Simulation summary

HSE06 predicts that C₃₂H₂₈CuN₄O₈ (space group P1̄) has a largest absolute integrated magnetization in any Cu atomic sphere of 0.73 Bohr magnetons.

HSE06 gives CsAuS₂ (space group P4/mbm) a theoretical minimum direct energy gap of 2.46 eV, a theoretical Eg (with SOC) of 2.01 eV and a theoretical direct band gap with SOC of 2.48 eV.